{"compound": "B20 CoSi", "space_group": "P213", "system": "interstitial H", "method": "DFT (r2SCAN)", "E_bind (single H interstitial) [eV]": -1.00, "change in cell volume induced by one extra hydrogen atom [Å3]": 2.6, "change in total magnetization of the cell upon insertion of one H atom [Bohr magnetons]": 0.00}